formula & case & method & remark & result \\
\hline
fragmentation of adsorbed SiH$_{2}$Cl$_{2}$ into adsorbed SiHCl$_{2}$ and one hydrogen adatom on the Si-terminated (111) face of C54 TiSi$_{2}$ precovered with chlorine at an areal density of 10.3 atoms/nm² & slab area 1.36 × 10⁻¹⁴ cm² per cell & RPBE//rev-vdW-DF2 & the surface itself rearranges; the layer rearranges into a lower form than its reference; an adsorbed state may be short-lived; the layer has a lower arrangement that the search missed; counts from the reactant's rearranged layer; the top may be too high, as its layer is in a higher form than the reactant's; may include a further rebuilding of the surface; the reactant is unbound in this method, so this means little & reaction barrier measured from the adsorbed reactant 2.38 eV \\
otherwise clean GaN(11$\bar{2}$0) surface & reaction NH2* → NH* + H* (decomposition of an adsorbed fragment; the group's H moves to a surface N atom that is three or more bonds from its site, and its N atom bonds to a surface Ga atom that is two bonds from its site) at two bonded surface atoms (Ga-NH2 and N-H), slab model with a 1.14 nm² lateral cell & HSE06-D3(BJ)//r2SCAN+rVV10 & not checked against measurements & reaction energy, E(products) − E(reactants) 1.71 eV; best-site reaction energy to the product, among the sites sampled 1.56 eV \\